First-principles data

Compound & System & Method & Remark & Quadrupole coupling C_Q of ¹⁷O [MHz] \\
\hline
amorphous InGaZnO4 & O atom (bonded to 1 In, 1 Ga and 1 Zn; to 1 In, 1 Ga and 2 Zn without the defect; 1.86 Å from the defect) at interstitial H (charge -1; as a hydroxyl; nearest metals Ga at 2.2 Å, Zn at 2.4 Å, Ga at 2.4 Å, In at 2.9 Å and Ga at 3.0 Å) & LAK on r2SCAN geometries & such values missed their lab check; a learned potential made the glass; metals trap two of the electrons, and in HSE06 such forms are almost never as stable as charge +1; includes a lasting rearrangement of the glass & 4.23 \\